Simulation summary

Compound & Symmetry & System & Method & Result & expt. \\
\hline
NbPF & Cmmm & -1.2% uniaxial strain along [010] & PET-MAD-S 1.6 (machine-learned potential) & strain energy per atom 2.120 meV atom⁻¹; σ$_{uniaxial}$ (tensile > 0) -3.536 GPa & - \\
Zr4Si3Ge & P2/m & - & PET-OMAD-S (machine-learned potential) & formation energy -0.65 eV atom⁻¹ & - \\
rubidium graphite & P6/mmm & -2% biaxial strain in the (0001) plane & r2SCAN+D4 & theoretical E$_{gap}$ 0.00 eV & unstrained RbC8 (phase not stated): band gap = 0 eV (a metal, no gap) \\
Hf$_{3}$Nb$_{2}$O$_{10}$ & I4/mmm & - & MACE-MPA-0 (machine-learned potential) & formation energy -3.17 eV atom⁻¹ & - \\